{"compound": "Bi6WO12", "space_group": "R-3", "method": "HSE06", "theoretical band gap [eV]": 3.33}
{"compound": "orthorhombic Ga2AlN3 (gallium aluminum nitride)", "space_group": "Cmc21", "system": "temperature: 300", "method": "r2SCAN", "lattice thermal conductivity along c at 300 K by the Boltzmann equation in r2SCAN [W/(m K)]": 127.37}
{"compound": "tetragonal HgBeS2 (mercury beryllium sulfide)", "space_group": "I-42d", "method": "HSE06+D3", "formation energy [eV/atom]": -0.71}
{"compound": "TlAs", "space_group": "F-43m", "system": "(331) surface", "method": "r2SCAN", "surface energy [J/m2]": 0.37}